First-principles data

Calculations on the (010) facet of ZrTiNbN$_{3}$ (Imm2) (d$_{slab}$ = 8.8 Å) with r2SCAN yield an E$_{surf}$ of 1.49 J/m^2.